{"compound": "ordered Sn0.0625Ge0.75Si0.1875", "space_group": "P3m1", "system": "under biaxial strain of -3% in the (0001) plane", "method": "r2SCAN meta-GGA", "strain normal to the (0001) plane [%]": 1.158}
{"compound": "2H-MoTe2", "space_group": "P63/mmc", "system": "-3% biaxial strain in the (0001) plane", "method": "r2SCAN+rVV10", "strain normal to the (0001) plane [%]": 1.619}
{"compound": "Mg5ZnS2Te4", "space_group": "P3m1", "system": "under biaxial strain of +2.4% in the (0001) plane", "method": "HSE06 hybrid DFT", "strain normal to the (0001) plane [%]": -1.651}
{"compound": "ordered Si0.5Ge0.25Sn0.25", "space_group": "R3m", "system": "under biaxial strain of +0.8% in the (0001) plane", "method": "r2SCAN meta-GGA", "strain normal to the (0001) plane [%]": -0.324}